## monoclinic Sr2Cu2HfSe5 (C2/m, monoclinic)
DFT (r2SCAN) results
average nearest-neighbor distance at the 10-coordinate Hf site: 2.926 Å

## HfTiWSi6 (P2)
DFT (r2SCAN) results
average nearest-neighbor distance at the 10-coordinate Hf site: 2.709 Å